Calculated properties

LiAlCl4 (I-4) was studied in r2SCAN+rVV10, where its ρ_calc equals 1.96 g/cm3 and its formation energy with respect to competing phases equals 5 meV per atom. Within r2SCAN, Cu2AlRhO4 (C2/m, No. 12) is found to have a ρ_calc of 6.18 g/cm3, a formation energy with respect to competing phases of 2 meV per atom and a cohesion energy of 5.07 eV atom⁻¹. Within r2SCAN, ZnHfF6 (P21/c, No. 14) is found to have a ρ_calc of 4.98 g/cm3, a formation energy with respect to competing phases of 11 meV per atom and a cohesion energy of 5.15 eV atom⁻¹. Within r2SCAN+rVV10, indium sulphide (I41/amd, No. 141) is found to have a ρ_calc of 4.57 g/cm3, a formation energy with respect to competing phases of -35 meV per atom and a cohesion energy of 3.68 eV atom⁻¹. When it is measured, the density is 4.61 g/cm³ (β) and the cohesive energy is 3.45 eV per atom (heats of formation).